r2SCAN+U+rVV10 run on Cl5 In2 Mn1 Na1 [Cmc21] finished: d_NN(Mn–Cl) = 2.40 Å, d_NN(Na–Cl) = 2.76 Å, d_NN(In–Cl) = 2.98 Å
r2SCAN+rVV10 run on As1 Rb2 Sb1 Yb2 [P4mm] finished: V_zz(Sb) = 6.95 ×10²¹ V/m², asymmetry parameter of the electric field gradient at Sb = 0.00, abs(C_Q) for Sb = 91.2 MHz, position of the highest-frequency peak in the antimony NQR spectrum = 27.4 MHz, V_zz(As) = 3.11 ×10²¹ V/m², asymmetry parameter of the electric field gradient at As = 0.00
DFT-r2SCAN run on Ga4 Rh5 Sn1 [P4/mmm] finished: shear modulus G = 59.3 GPa, Young's modulus (Y) = 162 GPa, Poisson's coefficient ν = 0.36, density = 10.6 g/cm³, B = 197 GPa, A^U = 0.53
r2SCAN+rVV10 run on C14H18O3 [P21] finished: V/N = 8.3 Å³/atom